Task: estimate the DFT (r2SCAN) result for an O atom (bonded to 2 In and 2 Ga; to 1 In and 2 Ga without the defect; 3.78 Å from the defect) at an O vacancy (charge +2; the missing O was bonded to 1 In, 1 Ga and 1 Zn; nearest metals In at 2.2 Å, Ga at 2.4 Å, Zn at 2.7 Å, Zn at 2.8 Å and In at 3.2 Å) in non-crystalline InGaZnO4 (remark: not checked against measurements; a learned potential made the glass; without the cell's charged background, about 0.2 eV higher per unit of positive charge; with the core hole its sign may differ).
Answer: initial-state chemical shift of the O 1s binding energy from its mean in the defect-free film 0.15 eV and initial-state chemical shift of the O 1s XPS binding energy from the same atom's defect-free value 0.50 eV